DFT results

K$_{2}$H$_{6}$CoP$_{2}$O$_{8}$ in C2/m, #12, N$_\text{O}$ (2-fold site), 1/16 substitution by r²SCAN+rVV10 -> substitution energy 3.3 eV
W$_{2}$La$_{2}$O$_{9}$ in P$\bar{1}$, #2, Hf$_\text{La}$ (site 2 of 2), 1/4 substitution by hybrid DFT (HSE06) -> calculated max. energy gap near E$_{F}$ 3.397 eV, calculated highest occupied to lowest unoccupied eigenvalue gap 1.331 eV, net spin magnetization integrated over the cell 1 μ_B
Mg5Pd4In4 in P-1 by DFT-PBEsol -> DOS near E$_{F}$ (about ±0.4 eV) 0.277 states/eV per atom
ScRh3C in Pm-3m, neutral Rh-on-Sc antisite, 35-atom cell by DFT (r2SCAN) (remark: doubtful: the moment doesn't fit the electron count, so bands are partly filled on this k-mesh) -> net spin magnetization integrated over the cell 2.532 μ_B, maximum site-projected spin moment 1.513 μ_B